* ZnCu2SiSe2S2 [Fmm2]: DFT-r2SCAN isochoric specific heat at 298 K 0.408 J/(g K)